Calculated properties

r²SCAN+rVV10 run on Sc4Ga2Ge3O15 in Cc (remark: doubtful: it includes the strain energy of another functional's geometry) finished: energy of mixing from Sc2GeO5 and Ga2GeO5 in the C2/c structure = 16.39 meV/atom
PBEsol run on Ti2W7 in P-3m1, Ta substituting for W (next to 4 Ti and 10 W), 1 in 28 finished: density of states within about 0.4 eV of the Fermi level = 0.732 states/eV per atom